First-principles data

[AM05] orthorhombic ordered In0.75Al0.25N in Amm2, orthorhombic, neutral point defect O_i, 32-site supercell, all Δμ = 0 relative to the elemental phases (remark: doubtful: it includes the strain energy of another functional's geometry): defect formation energy = -0.30 eV
[DFT-r2SCAN] LiYPo2 in R-3m: energy of formation = -1.27 eV/atom
[DFT-HSE06] tetragonal WTaSi4(110) in P4/mmm, tetragonal, 11.4 Å thin film (remark: doubtful: it includes the strain energy of another functional's geometry): surface energy = 2.57 J/m2
[DFT-r2SCAN] Heusler SnPd2Sc(110) in Fm-3m, cubic, 6.9 Å thin film: work function = 3.99 eV
[DFT-r2SCAN] D019 Ir3W: density of states within about 0.4 eV of the Fermi level = 0.545 states/eV per atom
[rev-vdW-DF2] HfTi4N4 in I4/m, (001) surface, 8.4 Å film (remark: doubtful: it includes the strain energy of another functional's geometry): surface energy = 1.79 J/m2
[OFR2] tetragonal BiInPt5 in P4/mmm, tetragonal: density of states within about 0.4 eV of the Fermi level = 0.396 states/eV per atom
[DFT-HSE06] AlY3Se2, (001)-oriented film, approximately 13 Å thick, indexed in the ordered unit cell, with La on the outermost Y sites: calculated band gap = 0.00 eV